Calculated properties

formula	symmetry	functional	N(E) within ~0.2 eV of EF [states/eV per atom]	highest spin moment of any atom [μ_B]	maximum absolute local orbital moment [μ_B]
FeRhSi2	P4/mmm	r²SCAN+SOC	0.383	1.319	0.015